Simulation summary

rhombohedral CdSe (space group No. 160) | r²SCAN | lowest q = 0 optical phonon frequency ν_opt (minus sign if imaginary): 28.04 cm⁻¹
NiAs-type AlP, at 2 GPa | GFN1-xTB (tight binding) | lowest q = 0 optical phonon frequency ν_opt (minus sign if imaginary): 163.3 cm⁻¹
Ta4ZrRh (space group P4/mmm) | HSE06 | lowest q = 0 optical phonon frequency ν_opt (minus sign if imaginary): 68.10 cm⁻¹
hexagonal Al3AgLa3Ge2 (space group No. 189) | PBEsol | lowest q = 0 optical phonon frequency ν_opt (minus sign if imaginary): 64.12 cm⁻¹ | phonon-induced electrical resistivity parallel to the basal plane at 300 K: 96.94 μΩ·cm | phonon-limited resistivity along the c axis at 300 K: 191.7 μΩ·cm | λ: 0.793 | mean free path of electrons at 300 K: 2.807 nm
Sc3As2S (space group Immm), at 10 GPa | HSE06 | lowest q = 0 optical phonon frequency ν_opt (minus sign if imaginary): 117.2 cm⁻¹
YAuO2 (space group R-3m) | PBEsol | lowest q = 0 optical phonon frequency ν_opt (minus sign if imaginary): 94.84 cm⁻¹ | mean clamped-ion dielectric constant: 5.697 | directionally averaged long-wavelength refractive index: 2.387 | birefringence n_∥ − n_⊥ relative to the optic axis: -0.141
orthorhombic Cd4BeSe3Te2 (space group No. 44), at 2 GPa | r²SCAN | lowest q = 0 optical phonon frequency ν_opt (minus sign if imaginary): 23.64 cm⁻¹
cubic Mn7Pd (space group No. 225), (001) in-plane biaxial strain of -3% | PBEsol (remark: doubtful) | lowest q = 0 optical phonon frequency ν_opt (minus sign if imaginary): 89.40 cm⁻¹
monoclinic POFCl2 (space group No. 14), at 4 GPa | r2SCAN+D3(BJ) | lowest q = 0 optical phonon frequency ν_opt (minus sign if imaginary): 53.75 cm⁻¹
tetragonal Zn3SeTe2 (space group No. 119) | Stillinger-Weber (force field) | lowest q = 0 optical phonon frequency ν_opt (minus sign if imaginary): 74.03 cm⁻¹
GaSnSb (space group P-3m1) | r²SCAN | lowest q = 0 optical phonon frequency ν_opt (minus sign if imaginary): 32.34 cm⁻¹
hexagonal In3Ni2Sr (space group No. 191) | PBEsol | lowest q = 0 optical phonon frequency ν_opt (minus sign if imaginary): 58.25 cm⁻¹
rhombohedral AlInMgO4 (space group No. 160), uniaxial strain ∥ [0001]: +2% | PBEsol | lowest q = 0 optical phonon frequency ν_opt (minus sign if imaginary): 115.3 cm⁻¹ | mean phonon thermal conductivity κ_ph at a temperature of 300 K: 24.21 W/m-K | κ_L perpendicular to c at 300 K: 28.04 W/m-K | phonon thermal conductivity along the c-axis at 300 K: 16.56 W/m-K | orientation-averaged phonon thermal conductivity at 300 K for isotopically pure material: 24.38 W/m-K
tetragonal ordered Cd0.8Zn0.2Te (space group No. 119) | r²SCAN | lowest q = 0 optical phonon frequency ν_opt (minus sign if imaginary): 30.10 cm⁻¹
monoclinic NbLa2KO6 (space group No. 12), (001) in-plane biaxial strain of -1% | PET-MAD-S 1.6 (machine-learned potential) | lowest q = 0 optical phonon frequency ν_opt (minus sign if imaginary): 95.04 cm⁻¹
monoclinic AuAsTe4 (space group No. 12), at 4.5 GPa | PBEsol | lowest q = 0 optical phonon frequency ν_opt (minus sign if imaginary): 48.97 cm⁻¹
rhombohedral PtMo4 (space group No. 166) | PET-MAD-S 1.6 (machine-learned potential) | lowest q = 0 optical phonon frequency ν_opt (minus sign if imaginary): 111.7 cm⁻¹
tetragonal Al4Ga2ZnY (space group No. 123) | MACE-MPA-0 (machine-learned potential) | lowest q = 0 optical phonon frequency ν_opt (minus sign if imaginary): 62.91 cm⁻¹
γ-InSe (space group No. 160), (0001) in-plane biaxial strain of +1.2% | r2SCAN+D3(BJ) | lowest q = 0 optical phonon frequency ν_opt (minus sign if imaginary): 40.58 cm⁻¹
CuAuZnGeSe4 (space group I-4) | r²SCAN | lowest q = 0 optical phonon frequency ν_opt (minus sign if imaginary): 14.47 cm⁻¹
MgScNi (space group I4mm) | PBEsol | lowest q = 0 optical phonon frequency ν_opt (minus sign if imaginary): 182.0 cm⁻¹ | phonon-induced electrical resistivity parallel to the basal plane at 300 K: 16.74 μΩ·cm | phonon-limited resistivity along the c axis at 300 K: 17.57 μΩ·cm | λ: 0.317 | mean free path of electrons at 300 K: 8.079 nm
rhombohedral RhAg2CsF6 (space group No. 148) | r²SCAN | lowest q = 0 optical phonon frequency ν_opt (minus sign if imaginary): 41.08 cm⁻¹ | mean clamped-ion dielectric constant: 2.907 | directionally averaged long-wavelength refractive index: 1.705 | birefringence n_∥ − n_⊥ relative to the optic axis: -0.021
monoclinic Nb7Ta2 (space group No. 12) | PET-MAD-S 1.6 (machine-learned potential) | lowest q = 0 optical phonon frequency ν_opt (minus sign if imaginary): 73.23 cm⁻¹
rhombohedral ordered Ga0.5Al0.5P0.75As0.25 (space group No. 160) | PBEsol | lowest q = 0 optical phonon frequency ν_opt (minus sign if imaginary): 61.58 cm⁻¹ | mean phonon thermal conductivity κ_ph at a temperature of 300 K: 35.67 W/m-K | κ_L perpendicular to c at 300 K: 39.96 W/m-K | phonon thermal conductivity along the c-axis at 300 K: 27.09 W/m-K | orientation-averaged phonon thermal conductivity at 300 K for isotopically pure material: 36.43 W/m-K
trigonal ordered Zn0.5Hg0.5Se0.75Te0.25 (space group No. 156), at the lattice parameters of Cd2Hg2Se3Te | SevenNet-l3i5 (machine-learned potential) | lowest q = 0 optical phonon frequency ν_opt (minus sign if imaginary): 25.17 cm⁻¹
α-quartz SiO2 (space group No. 154) | PBEsol | lowest q = 0 optical phonon frequency ν_opt (minus sign if imaginary): 119.4 cm⁻¹
CaTeF6 (space group Fm-3m) | SevenNet-0 (machine-learned potential) | lowest q = 0 optical phonon frequency ν_opt (minus sign if imaginary): -66.14 cm⁻¹
monoclinic ordered Si0.5Ge0.375Sn0.125 (space group No. 8) | HSE06 | lowest q = 0 optical phonon frequency ν_opt (minus sign if imaginary): 38.85 cm⁻¹
tetragonal Al7Pd5 (space group No. 107) | PBEsol | lowest q = 0 optical phonon frequency ν_opt (minus sign if imaginary): 108.5 cm⁻¹
rhombohedral InKO2 (space group No. 166), at the lattice parameters of KLuO2 | B3LYP | lowest q = 0 optical phonon frequency ν_opt (minus sign if imaginary): 95.73 cm⁻¹
CdZn4SSe4 (space group I-4m2) | PET-OMat-S (machine-learned potential) | lowest q = 0 optical phonon frequency ν_opt (minus sign if imaginary): 42.00 cm⁻¹
MgCd4SeTe4 (space group Imm2) | r²SCAN | lowest q = 0 optical phonon frequency ν_opt (minus sign if imaginary): 30.35 cm⁻¹